DFT results

Compound  System  Method  Remark  Vibrational frequency in the harmonic approximation [cm^-1]
SiO₂(101) (α-cristobalite, 4.9 single silanols/nm²)  band of the antisymmetric Hf-Cl stretch of Cl bonded to Hf (mixed with the torsion of OH bonded to Si; one mode per cell) at the reacting site before the step O-HfCl3* + H2 → O-HfHCl2* + HCl (earlier: HfCl4 binds at O-H and loses Cl as HCl), lateral cell size 1.6 nm²  PBEsol  such values missed their lab check in r2SCAN+rVV10; less sure, as it couples to atoms that were held  368